compound & symmetry & functional & ΔE_f [eV atom⁻¹] & measured \\
\hline
NbMnSi & P-62m, #189 & SCAN & -0.6 & - \\
Tm7P3S6 & P-31m, #162 & r²SCAN & -2.2 & - \\
YScN2 & R-3m, #166 & r²SCAN & -2.0 & - \\
Ba2VS4 & Pnma, #62 & r²SCAN & -1.9 & - \\
HgZnGa3As3Se2 & Cc, #9 & r²SCAN & -0.5 & - \\
Si19C21 & C2 & r²SCAN & -0.2 & - \\
Sc2SnS4 & Pnma & r²SCAN & -1.7 & - \\
Ag3TaS4 & P-43n, #218 & r²SCAN & -0.5 & - \\
Ni4Cu4GaAl7 & P-43m, #215 & r²SCAN & -0.4 & - \\
Sr4As2S & I-42d, #122 & r2SCAN+rVV10 & -1.7 & - \\
Nb6C3N2 & C2/m, #12 & r²SCAN & -0.9 & - \\
CoIrSi2 & P21/m, #11 & r²SCAN & -0.6 & - \\
Sr6MgFe2WO14 & P4/n, #85 & r²SCAN & -2.7 & - \\
InS & P63/mmc & r2SCAN+rVV10 & -0.7 & InS (Pnnm): formation enthalpy -33 kcal/mol (298 K) \\
Ag15CuGa8B8O32 & I-4, #82 & r2SCANh & -1.5 & - \\
Ba3NdInO6 & R-3c, #167 & HSE06 & -2.5 & - \\